PBE+D3(BJ) predicts that W4S3Se5 [Cm] has a formation energy per atom of -0.7 eV/atom.

PBE+D3(BJ) predicts that Na6AsBi [P-6m2] (remark: without LO-TO splitting) has an ω_max(Γ) of 220 cm^-1.